Calculated properties

At the DD-PBE0 on HSE06 geometries level, platinum at the gallium position in GaN (charge +1, spin 1, about Cs symmetry, nucleus: Ga with 4 N at 1.94 to 1.95 Å, 3.28 Å from the atom with the most spin, mean of 2 alike) (remark: the ground state is unsure) shows a C_Q(⁶⁹Ga) of 5.96 MHz and a N↑ − N↓ in the atom's Voronoi cell of 0.007 electrons.